DFT results

1. In2GaAsSb2 (space group P3m1), +1% uniaxial strain along [1-100]: PET-OMat-S (machine-learned potential) (remark: without LO-TO splitting) highest Γ-point phonon frequency 198 1/cm
2. magnesium iodide, 2D sheet, +1.6% in-plane uniaxial strain perpendicular to the shortest lattice vector, other dimensions fixed: DFT-PBEsol (remark: doubtful; without LO-TO splitting) highest Γ-point phonon frequency 286 1/cm
3. LiCdBi (space group F-43m): DFT-PBEsol (remark: without LO-TO splitting) highest Γ-point phonon frequency 223 1/cm
4. Cd2SeTe (space group R3m), on the lattice of Hg2SeTe: DFT-r2SCAN (remark: without LO-TO splitting) highest Γ-point phonon frequency 169 1/cm
5. CoPtAl2 (space group P4/mmm): SevenNet-0 (machine-learned potential) (remark: without LO-TO splitting) highest Γ-point phonon frequency 347 1/cm
6. Cd5S2Se2Te (space group I-4m2), uniaxial strain ∥ [001]: -4.5%: PET-OMat-S (machine-learned potential) (remark: without LO-TO splitting) highest Γ-point phonon frequency 250 1/cm
7. SnPtSe4, 2D sheet, strained +1% along both in-plane axes: PET-OMAD-S (machine-learned potential) (remark: without LO-TO splitting) highest Γ-point phonon frequency 228 1/cm
8. CoNiCuAl3 (space group P4mm): PET-OMat-S (machine-learned potential) (remark: without LO-TO splitting) highest Γ-point phonon frequency 353 1/cm